## YMoO3 (Pnma)
r²SCAN+U results
mean linear CTE at 300 K (r2SCAN+U, full QHA): 7.2 ×10⁻⁶ K⁻¹
r²SCAN+U fraction of the positive part of CTE(300 K) compensated by modes with γi < 0: 0.00 %